| compound | case | method | remark | quadrupole coupling C_Q of ²H [MHz] | field-gradient asymmetry η |
|---|---|---|---|---|---|
| a-InGaZnO<sub>4</sub> at a low density of 5.24 g/cm³ | H atom (of a hydroxyl; nearest O at 0.968 and 2.22 Å; its O has Ga at 1.94 Å (which has 5 O), In at 2.31 Å (6 O)) at interstitial H (charge +1; as a hydroxyl; nearest metals Ga at 2.4 Å, Ga at 2.6 Å, In at 2.8 Å, In at 3.1 Å and Zn at 3.3 Å) | DFT (r2SCAN) | such values missed their lab check, which had only other elements; a learned potential made the glass; includes a lasting rearrangement of the glass | 0.295 | 0.06 |
| amorphous indium gallium oxide with an atomic In:Ga ratio of 2:1 | H atom (neighbours Ga at 1.69 Å (which has 4 O), In at 2.19 Å (5 O); nearest O at 2.38 and 2.42 Å) at interstitial H (charge -1; as H on metal; nearest metals Ga at 1.7 Å, In at 2.2 Å, In at 2.8 Å, Ga at 2.9 Å and Ga at 3.1 Å) | HSE06 on r2SCAN geometries | such values missed their lab check, which had only other elements; a learned potential made the glass; the structure isn't a minimum in HSE06; usually not the lowest form at this charge | 0.063 | 0.14 |
| amorphous In-Ga-Zn oxide (In:Ga:Zn = 2:3:1) | H atom (neighbours Ga at 1.63 Å (which has 4 O); nearest O at 2.48 and 2.64 Å) at an O vacancy holding one H (charge -1; as H on metal; the missing O was bonded to 1 In, 2 Ga and 1 Zn; nearest metals Ga at 1.6 Å, Ga at 1.8 Å, Zn at 2.5 Å, In at 2.8 Å and Ga at 3.3 Å) | DFT (r2SCAN) | such values missed their lab check, which had only other elements; a learned potential made the glass; metals trap two of the electrons, and in HSE06 such forms are almost never as stable as charge +1 | 0.055 | 0.10 |
| a-InGaZnO (In:Ga:Zn = 10:1:1) | H atom (neighbours Ga at 1.66 Å (which has 4 O), In at 2.10 Å (5 O); nearest O at 2.65 and 2.70 Å) at an O vacancy holding two H (charge +2; as one H on metal and a hydroxyl; the missing O was bonded to 3 In and 1 Ga; nearest metals Ga at 1.8 Å, In at 2.2 Å, In at 2.5 Å, In at 2.8 Å and In at 3.6 Å) | HSE06 on r2SCAN geometries | such values missed their lab check, which had only other elements; a learned potential made the glass; includes a lasting rearrangement of the glass | 0.066 | 0.13 |
| amorphous gallium zinc oxide with an atomic Ga:Zn ratio of 1:5 | H atom (neighbours Zn at 1.78 Å (which has 3 O), Zn at 1.78 Å (3 O), Zn at 1.85 Å (3 O); nearest O at 2.89 and 2.92 Å) at an O vacancy holding one H (charge +1; as H on metal; the missing O was bonded to 4 Zn; nearest metals Zn at 1.6 Å, Zn at 2.0 Å, Zn at 2.1 Å, Zn at 2.9 Å and Zn at 3.5 Å) | LAK on r2SCAN geometries | such values missed their lab check, which had only other elements; a learned potential made the glass | -0.041 | 0.46 |
| a-InGaZnO (In:Ga:Zn = 2:1:3) | H atom (neighbours Ga at 1.67 Å (which has 3 O), Zn at 1.73 Å (3 O); nearest O at 2.69 and 2.84 Å) at an O vacancy holding one H (charge -1; as H on metal; the missing O was bonded to 1 Ga and 3 Zn; nearest metals Ga at 1.8 Å, Zn at 1.9 Å, Zn at 2.5 Å, Zn at 2.9 Å and Zn at 3.3 Å) | DFT (r2SCAN) | such values missed their lab check, which had only other elements; a learned potential made the glass; it may ionize in a larger cell; metals trap two of the electrons, and in HSE06 such forms are almost never as stable as charge +1 | 0.060 | 0.48 |
| a-InGaZnO (In:Ga:Zn = 1:4:1) | H atom (neighbours Ga at 1.80 Å (which has 4 O), In at 1.92 Å (4 O); nearest O at 2.46 and 2.50 Å) at interstitial H (charge -1; as H on metal; nearest metals Ga at 1.8 Å, In at 1.9 Å, Ga at 2.8 Å, Ga at 3.0 Å and Zn at 3.2 Å) | DFT (r2SCAN) | such values missed their lab check, which had only other elements; a learned potential made the glass; usually not the lowest form at this charge; the sign means little, as η is near 1 | 0.033 | 0.92 |
| a-InGaZnO (In:Ga:Zn = 4:1:1) | H atom (neighbours Zn at 1.64 Å (which has 3 O), In at 1.95 Å (5 O); nearest O at 2.35 and 2.77 Å) at an O vacancy with one H 2.6 Å away (charge -1; as H on metal; the missing O was bonded to 3 In and 1 Zn; the metals nearest to the vacant site are Ga at 1.7 Å, In at 1.7 Å, In at 2.5 Å, In at 2.9 Å and Zn at 3.2 Å) | HSE06 on r2SCAN geometries | such values missed their lab check, which had only other elements; a learned potential made the glass; metals trap two of the electrons, and in HSE06 such forms are almost never as stable as charge +1 | 0.070 | 0.18 |
| amorphous indium gallium oxide with an atomic In:Ga ratio of 1:5 | H atom (neighbours Ga at 1.54 Å (which has 3 O); nearest O at 2.59 and 2.77 Å) at an O vacancy holding one H (charge -1; as H on metal; the missing O was bonded to 1 In and 2 Ga; nearest metals Ga at 1.7 Å, In at 1.9 Å, Ga at 2.1 Å, Ga at 3.1 Å and Ga at 3.6 Å) | DFT (r2SCAN) | such values missed their lab check, which had only other elements; a learned potential made the glass; metals trap two of the electrons, and in HSE06 such forms are almost never as stable as charge +1 | 0.080 | 0.01 |
| amorphous In<sub>2</sub>O<sub>3</sub> (a-In<sub>2</sub>O<sub>3</sub>) | H atom (neighbours In at 1.88 Å (which has 4 O), In at 1.93 Å (5 O); nearest O at 2.67 and 2.71 Å) at an O vacancy holding one H (charge +1; as H on metal; the missing O was bonded to 4 In; nearest metals In at 1.9 Å, In at 2.2 Å, In at 2.2 Å, In at 2.7 Å and In at 3.4 Å) | HSE06 on r2SCAN geometries | such values missed their lab check, which had only other elements; a learned potential made the glass | 0.057 | 0.27 |
| amorphous Ga-Zn oxide (Ga:Zn = 2:1) | H atom (of a hydroxyl; nearest O at 0.973 and 2.07 Å; its O has Ga at 1.88 Å (which has 4 O), Ga at 1.93 Å (5 O)) at interstitial H (charge +1; as a hydroxyl; nearest metals Ga at 2.5 Å, Ga at 2.6 Å, Ga at 2.7 Å, Zn at 2.9 Å and Ga at 2.9 Å) | DFT (r2SCAN) | such values missed their lab check, which had only other elements; a learned potential made the glass; includes a lasting rearrangement of the glass | 0.269 | 0.08 |
| a-InGaZnO (In:Ga:Zn = 2:2:1) | H atom (of a hydroxyl; nearest O at 0.989 and 1.80 Å; its O has In at 2.32 Å (which has 6 O), In at 2.34 Å (5 O), In at 2.35 Å (6 O)) at interstitial H (charge +1; as a hydroxyl; nearest metals In at 2.7 Å, Zn at 2.9 Å, In at 3.0 Å, Zn at 3.0 Å and In at 3.0 Å) | HSE06 on r2SCAN geometries | such values missed their lab check, which had only other elements; a learned potential made the glass; includes a lasting rearrangement of the glass | 0.223 | 0.02 |
| amorphous In-Ga-Zn oxide (In:Ga:Zn = 1:1:2) | H atom (neighbours Zn at 1.68 Å (which has 3 O), Zn at 1.81 Å (3 O); nearest O at 2.58 and 2.72 Å) at interstitial H (charge -1; as H on metal; nearest metals Zn at 1.7 Å, Zn at 1.8 Å, Zn at 2.8 Å, Zn at 3.0 Å and In at 3.0 Å) | LAK on r2SCAN geometries | such values missed their lab check, which had only other elements; a learned potential made the glass; usually not the lowest form at this charge | -0.037 | 0.89 |
| amorphous In-Zn oxide (In:Zn = 1:2) | H atom (neighbours Zn at 1.63 Å (which has 3 O), Zn at 1.65 Å (3 O); nearest O at 2.82 and 2.85 Å) at an O vacancy holding one H (charge +1; as H on metal; the missing O was bonded to 3 Zn; nearest metals Zn at 1.7 Å, Zn at 1.8 Å, Zn at 2.7 Å, Zn at 2.9 Å and Zn at 3.2 Å) | HSE06 on r2SCAN geometries | such values missed their lab check, which had only other elements; a learned potential made the glass | 0.059 | 0.78 |
| amorphous indium zinc oxide with an atomic In:Zn ratio of 1:5 | H atom (of a hydroxyl; nearest O at 0.974 and 2.19 Å; its O has Zn at 2.01 Å (which has 4 O), Zn at 2.10 Å (5 O), Zn at 2.11 Å (4 O)) at interstitial H (charge -1; as a hydroxyl; nearest metals Zn at 2.4 Å, Zn at 2.4 Å, Zn at 2.6 Å, Zn at 2.8 Å and In at 2.9 Å) | HSE06 on r2SCAN geometries | such values missed their lab check, which had only other elements; a learned potential made the glass; it may ionize in a larger cell; metals trap two of the electrons, and in HSE06 such forms are almost never as stable as charge +1 | 0.276 | 0.02 |
| a-InGaZnO (In:Ga:Zn = 3:2:1) | H atom (neighbours Ga at 1.59 Å (which has 3 O), In at 2.26 Å (6 O); nearest O at 2.35 and 2.47 Å) at interstitial H (charge -1; as H on metal; nearest metals Ga at 1.6 Å, In at 2.3 Å, Zn at 2.7 Å, In at 2.8 Å and In at 3.3 Å) | LAK on r2SCAN geometries | such values missed their lab check, which had only other elements; a learned potential made the glass; usually not the lowest form at this charge | 0.066 | 0.23 |
| amorphous In-Ga-Zn oxide (In:Ga:Zn = 3:1:1) | H atom (neighbours Zn at 1.68 Å (which has 3 O), Zn at 1.82 Å (3 O), In at 2.25 Å (5 O); nearest O at 2.55 and 2.75 Å) at an O vacancy holding one H (charge +1; as H on metal; the missing O was bonded to 2 In and 2 Zn; nearest metals Zn at 1.9 Å, Zn at 1.9 Å, In at 2.1 Å, In at 2.5 Å and Zn at 3.7 Å) | DFT (r2SCAN) | such values missed their lab check, which had only other elements; a learned potential made the glass | 0.050 | 0.67 |
| a-InGaZnO (In:Ga:Zn = 1:1:4) | H atom (of a hydroxyl; nearest O at 0.970 and 1.91 Å; its O has Zn at 1.97 Å (which has 5 O), Zn at 2.07 Å (5 O), Zn at 2.09 Å (5 O)) at interstitial H (charge +1; as a hydroxyl; nearest metals Zn at 2.4 Å, Zn at 2.4 Å, Zn at 2.5 Å, Zn at 2.7 Å and In at 2.7 Å) | HSE06 on r2SCAN geometries | such values missed their lab check, which had only other elements; a learned potential made the glass | 0.274 | 0.02 |
| amorphous indium gallium oxide with an atomic In:Ga ratio of 1:2 | H atom (neighbours Ga at 1.59 Å (which has 4 O); nearest O at 2.41 and 2.52 Å; H at 2.29 Å) at an O vacancy holding two H (charge 0; as two H on metals; the missing O was bonded to 3 Ga; nearest metals Ga at 1.9 Å, Ga at 2.3 Å, Ga at 2.4 Å, Ga at 2.9 Å and Ga at 3.0 Å) | DFT (r2SCAN) | such values missed their lab check, which had only other elements; a learned potential made the glass | 0.062 | 0.26 |
| amorphous In-Zn oxide (In:Zn = 2:1) | H atom (neighbours In at 1.79 Å (which has 4 O), In at 2.20 Å (5 O); nearest O at 2.77 and 2.83 Å) at an O vacancy holding one H (charge +1; as H on metal; the missing O was bonded to 4 In; nearest metals In at 2.1 Å, In at 2.2 Å, In at 2.4 Å, In at 2.8 Å and Zn at 3.7 Å) | HSE06 on r2SCAN geometries | such values missed their lab check, which had only other elements; a learned potential made the glass; the structure isn't a minimum in HSE06 | 0.066 | 0.09 |
| a-InGaZnO (In:Ga:Zn = 5:1:3) | H atom (neighbours Zn at 1.62 Å (which has 3 O), Zn at 1.72 Å (3 O); nearest O at 2.51 and 2.53 Å) at an O vacancy holding one H (charge -1; as H on metal; the missing O was bonded to 2 In and 2 Zn; nearest metals In at 1.7 Å, In at 2.0 Å, Zn at 2.3 Å, Zn at 2.9 Å and Ga at 3.6 Å) | LAK on r2SCAN geometries | such values missed their lab check, which had only other elements; a learned potential made the glass; it may ionize in a larger cell; metals trap two of the electrons, and in HSE06 such forms are almost never as stable as charge +1 | 0.059 | 0.52 |
| amorphous indium gallium oxide with an atomic In:Ga ratio of 3:1 | H atom (neighbours Ga at 1.56 Å (which has 3 O), In at 2.36 Å (5 O), In at 2.39 Å (5 O); nearest O at 2.52 and 2.57 Å) at an O vacancy holding two H (charge +2; as one H on metal and a hydroxyl; the missing O was bonded to 2 In and 2 Ga; nearest metals Ga at 1.8 Å, In at 2.4 Å, Ga at 2.4 Å, In at 2.4 Å and Ga at 3.4 Å) | LAK on r2SCAN geometries | such values missed their lab check, which had only other elements; a learned potential made the glass | 0.082 | 0.18 |